Calculated properties

Task: estimate the LDA on r2SCAN+rVV10 geometries result for a shorted capacitor of polar (Pca21) Hf0.5Zr0.5O2 (111) between Ru(0001) electrodes (6 cation planes thick, ordered alloy, hcp Ru strained to fit the film, abrupt single-domain model, polarization counted from cubic fluorite, with Mo in place of all the outermost cations and 1 O added for each outermost cation at its top interface) (remark: not checked against measurements; rough, as the potential in the film isn't linear; such voltages were far off in lab checks, mostly with the wrong sign).
Answer: V_bi at D = 0 (top electron barrier minus bottom) 0.33 V